Task: estimate the DFT-r2SCAN result for the 11 O atoms (those within 4 Å of the defect) at an O vacancy (charge 0; the missing O was bonded to 2 In, 1 Ga and 1 Zn; nearest metals In at 2.0 Å, In at 2.1 Å, Ga at 2.4 Å, Zn at 2.4 Å and In at 3.2 Å) in amorphous InGaZnO4 (remark: not checked against measurements; a learned potential made the glass).
Answer: mean initial-state O 1s binding-energy shift (relative to the same atoms without the defect) 0.05 eV